crystal; space group; case; method; remark; result
Bi5 Cu4 U2; I4/mmm; -; PBEsol+D3(BJ); not the ground state; average volume per atom 21 Å^3/atom
Co2 Fe1 Pt5; Imma; -; r2SCAN meta-GGA; -; calculated energy gap 0.0 eV
Ag2 Cd1 Ge1 S3 Te1; P1; -; PET-OMAD-S (machine-learned potential); -; formation energy per atom -0.3 eV per atom
In5Al2As3Sb4; R3m; -; DFT (PBEsol); -; average volume per atom 30 Å^3/atom
In6 Pt1 Rh2; P-3m1; -; r2SCAN meta-GGA; -; average volume per atom 21 Å^3/atom
La1 O3 Sc1; R-3c; -; r2SCAN meta-GGA; -; formation energy per atom -3.9 eV per atom
Sr3Tl; P4/mmm; -; r2SCAN+D3(BJ); doubtful; electronic density of states near the Fermi level (within about 0.2 eV) 0.881 states/eV per atom
N; P42/mnm; -; DFT-LDA; -; electron band mass 1.33 m₀
C5H3Br2N; Fmm2; -; evGW@r2SCAN; -; calculated energy gap 6.7 eV
ordered Zn0.4Hg0.6Te; I-4m2; cell parameters taken from Cd2Hg3Te5; B3LYP; -; calculated energy gap 0.5 eV
C2H6Mg; P2_1/c; -; r2SCAN+D3(BJ); -; Mg-site bond length averaged over the 2 nearest neighbours 2.150 angstrom
Be1 Cd3 S2 Te2; Pm; (001) in-plane biaxial strain of +1.5%, no out-of-plane cell relaxation; HLE17; -; calculated minimum direct band gap 1.199 eV
CuIn5; P4/mmm; -; r2SCAN meta-GGA; -; "lattice parameter along the a axis 3.201 angstrom; cell length c 13.57 angstrom; crystallographic density Dx 7.610 g/cm³; mean NN distance 3.009 angstrom"
CeV2; P6/mmm; on the lattice of LuV2; r2SCAN meta-GGA; -; net magnetization 0.4 Bohr magnetons per atom
Pt2Pd3Si4; P3m1; at 10 GPa; r2SCAN+D3(BJ)-ATM+SOC; -; electronic density of states near the Fermi level (within about 0.2 eV) 0.337 states/eV per atom
ordered ZnSi0.25Ge0.75O3; Cm; -; GW (G0W0 from PBEsol); -; calculated minimum direct band gap 5.187 eV
Hf2 Nb1 Se3 Te3; P3m1; +2% (0001) biaxial strain; HSE06 hybrid DFT; -; calculated energy gap 0.0 eV
CsKO2; C2/c; -; DFT-LDA; doubtful: it includes the strain energy of another functional's geometry; formation energy per atom -1.4 eV per atom
S; C2/c; +3% shear deformation between [010] and [001]; DFT-LDA; doubtful; electron band mass 0.30 m₀
Rh2Ni; C2/m; -; r2SCAN meta-GGA; -; "crystallographic density Dx 11.33 g/cm³; mean NN distance 2.610 angstrom; lattice parameter along the a axis 8.336 angstrom; b-axis lattice constant 3.716 angstrom; cell length c 5.272 angstrom; conventional-cell β 108.3 deg"
Ca6 Si5 Sn1 Sr6; P-6; -; r2SCAN meta-GGA; -; "lattice parameter along the a axis 8.149 angstrom; cell length c 9.768 angstrom; crystallographic density Dx 3.031 g/cm³; mean NN distance 3.192 angstrom; minimum first-shell coordination distance d_min of Sn 3.190 angstrom; longest Sn bond length in the first coordination shell 3.495 angstrom"
ordered Al2.5Ga0.5P0.5Sb1.5Bi; Cm; -; SG4; -; average volume per atom 28 Å^3/atom
LuNi6Se8; Fm-3m; -; DFT (PBEsol); -; "isotropic Poisson ratio (VRH) 0.473; longitudinal sound velocity vl (polycrystalline) 3.864 km/s; shear sound speed (polycrystalline) 0.871 km/s; θD from elastic constants 103.9 K"
Ag2 Mg2 Sb4 Sr3; P-3m1; cell parameters taken from Sr3Mg2Ag2As4; r2SCAN meta-GGA; -; "elastic stiffness coefficient c44 45.07 GPa; isotropic Poisson ratio (VRH) 0.296; longitudinal sound velocity vl (polycrystalline) 4.835 km/s; shear sound speed (polycrystalline) 2.603 km/s; θD from elastic constants 295.6 K"